Calculated properties

We ran r2SCAN meta-GGA on K2LiPu3O12 (space group R-3m) and found that its distance to the convex hull is 77 meV/atom, its cohesive energy per atom is 4.95 eV atom⁻¹, its volumetric mass density is 5.65 g/cm³ and its spin-orbit-corrected formation energy per atom is -2.424 eV atom⁻¹.

When Ba4AgIn2 (space group I4/mmm) is calculated with r2SCAN meta-GGA, the NN Ba–Ag separation is 3.64 angstrom and the NN Ba–In separation is 3.64 angstrom.

We ran r2SCAN+rVV10 on tetragonal Tl2GeCl4 (space group No. 139) and found that its calculated band gap is 1.47 eV.

When monoclinic LiHgPd2F8 (space group No. 12) is calculated with r2SCAN meta-GGA, the average spin moment ms per Pd site including the moments it induces is 0.50 Bohr magnetons.